{"formula": "stannite-type Cu2HgSnTe4", "case": "boron-for-copper substitution, site fraction 1/8", "xc": "r2SCAN+SOC", "remark": "doubtful: it includes the strain energy of another functional's geometry", "ΔE_sub [eV]": 3.06}
{"formula": "A15 AuV3", "case": "palladium-for-gold substitution, site fraction 1/8", "xc": "PBEsol", "ΔE_sub [eV]": -0.29}
{"formula": "Al5Co", "sg": "I4/mcm", "case": "copper-for-cobalt substitution, site fraction 1/4", "xc": "PET-OMat-S (machine-learned potential)", "ΔE_sub [eV]": 1.45}
{"formula": "gamma-Nb4N3", "sg": "I4/mmm", "case": "Ta substituting for Nb (5-fold site), 1 in 20", "xc": "PBEsol", "ΔE_sub [eV]": 0.09}
{"formula": "Hg2S3SeZn2", "sg": "Cm", "case": "bromine-for-selenium substitution, site fraction 1/4", "xc": "HSE06", "ΔE_sub [eV]": 0.93}
{"formula": "Si8Ti3V", "sg": "C2", "case": "gallium-for-silicon substitution (site 5 of 6), site fraction 1/24", "xc": "r2SCAN", "ΔE_sub [eV]": -0.11}
{"formula": "Nb3Ru", "sg": "Fm-3m", "case": "Ti substituting for Nb (next to 8 Nb), 1 in 24", "xc": "r2SCAN+D3(BJ)-ATM", "ΔE_sub [eV]": 0.15}
{"formula": "GeSY", "sg": "I4/mmm", "case": "bismuth-for-germanium substitution, site fraction 1/10", "xc": "r2SCAN+rVV10", "remark": "doubtful", "ΔE_sub [eV]": -0.20}
{"formula": "C4Hf2Nb3Ti3", "sg": "P3m1", "case": "nitrogen-for-carbon substitution (site 3 of 4), site fraction 1/16", "xc": "PBEsol", "ΔE_sub [eV]": -1.63}
{"formula": "AgO2Rb", "sg": "C2/c", "case": "phosphorus-for-oxygen substitution, site fraction 1/16", "xc": "r2SCAN+D4", "remark": "doubtful: it includes the strain energy of another functional's geometry", "ΔE_sub [eV]": 2.59}
{"formula": "CN4NbW4", "sg": "P3m1", "case": "boron-for-nitrogen substitution (site 2 of 4), site fraction 1/16", "xc": "r2SCAN+D3(BJ)-ATM", "ΔE_sub [eV]": -1.47}
{"formula": "Au2Zn2In", "sg": "I4/mmm", "case": "Sn substituting for In, 1 in 5", "xc": "r2SCAN+SOC", "remark": "doubtful: it includes the strain energy of another functional's geometry", "ΔE_sub [eV]": 0.26}
{"formula": "Ga8SSe5Te2", "sg": "P1", "case": "chlorine-for-tellurium substitution (site 2 of 2), site fraction 1/4", "xc": "r2SCAN+D3(BJ)-ATM", "remark": "doubtful: it includes the strain energy of another functional's geometry", "ΔE_sub [eV]": -0.03}
{"formula": "CdAl2Te4", "sg": "P-42m", "case": "Zn substituting for Al, 1 in 8", "xc": "HSE06", "ΔE_sub [eV]": 1.19}
{"formula": "Lu2Si2O7", "sg": "C2/m", "case": "Sn substituting for Lu, 1 in 6", "xc": "r2SCAN+D3(BJ)", "ΔE_sub [eV]": 7.25}
{"formula": "Cl4H2O2Rb2Se", "sg": "Cmc21", "case": "sulfur-for-oxygen substitution (3-fold site), site fraction 1/8", "xc": "PBEsol", "ΔE_sub [eV]": 1.99}
{"formula": "Ge2O8TiZr", "sg": "P2", "case": "palladium-for-germanium substitution (site 1 of 2), site fraction 1/4", "xc": "LDA", "remark": "doubtful: it includes the strain energy of another functional's geometry", "ΔE_sub [eV]": 4.36}
{"formula": "AgAu5", "sg": "P4/mmm", "case": "platinum-for-silver substitution, site fraction 1/4", "xc": "MACE-MPA-0 (machine-learned potential)", "ΔE_sub [eV]": 0.15}
{"formula": "Cr2Ta", "sg": "Fd-3m", "case": "magnesium-for-tantalum substitution, site fraction 1/8", "xc": "MS1", "remark": "doubtful: it includes the strain energy of another functional's geometry", "ΔE_sub [eV]": 1.13}
{"formula": "palmierite-type Ba3Nb2O8", "sg": "R-3m", "case": "lutetium-for-barium substitution (6-fold site), site fraction 1/12", "xc": "HSE06", "remark": "doubtful: it includes the strain energy of another functional's geometry", "ΔE_sub [eV]": 2.19}
{"formula": "B1 PbTe", "case": "platinum-for-lead substitution, site fraction 1/16", "xc": "PBEsol", "remark": "doubtful", "ΔE_sub [eV]": 1.85}
{"formula": "Fe3Al2Si3", "sg": "P-1", "case": "W substituting for Fe (8-fold site), 1 in 12", "xc": "PBEsol", "remark": "doubtful", "ΔE_sub [eV]": 1.48}
{"formula": "BrINbSe2", "sg": "P-1", "case": "tellurium-for-iodine substitution, site fraction 1/6", "xc": "r2SCAN+D3(BJ)-ATM", "ΔE_sub [eV]": 1.45}
{"formula": "B2BaO7Sb2", "sg": "R32", "case": "germanium-for-antimony substitution, site fraction 1/8", "xc": "r2SCAN", "ΔE_sub [eV]": 0.56}
{"formula": "Pd2Y3Zn", "sg": "P4/mmm", "case": "cobalt-for-palladium substitution, site fraction 1/8", "xc": "r2SCAN+rVV10", "ΔE_sub [eV]": 1.94}
{"formula": "Heusler Co2FeSi", "case": "arsenic-for-iron substitution, site fraction 1/8", "xc": "r2SCAN", "ΔE_sub [eV]": 2.09}
{"formula": "CoNa2O4Sn", "sg": "P2/m", "case": "lead-for-tin substitution, site fraction 1/4", "xc": "r2SCAN", "ΔE_sub [eV]": 2.63}
{"formula": "Ba3Pt3Ga", "sg": "P-1", "case": "La substituting for Ba (next to 2 Ga and 6 Pt), 1 in 12", "xc": "PET-MAD-S 1.6 (machine-learned potential)", "ΔE_sub [eV]": -0.52}
{"formula": "MgO2V", "sg": "C2/m", "case": "strontium-for-magnesium substitution, site fraction 1/8", "xc": "r2SCAN", "remark": "doubtful", "ΔE_sub [eV]": 1.95}
{"formula": "In2PdSn4Sr2", "sg": "I4/mmm", "case": "barium-for-strontium substitution, site fraction 1/8", "xc": "PET-OMat-S (machine-learned potential)", "ΔE_sub [eV]": -0.15}
{"formula": "Mn3Te8V", "case": "gallium-for-manganese substitution in a sheet, site fraction 1/9", "xc": "r2SCAN", "ΔE_sub [eV]": 1.03}
{"formula": "ordered Sn0.1Ge0.9", "sg": "Cm", "case": "indium-for-germanium substitution (site 4 of 5), site fraction 1/27", "xc": "MACE-MPA-0 (machine-learned potential)", "ΔE_sub [eV]": 0.47}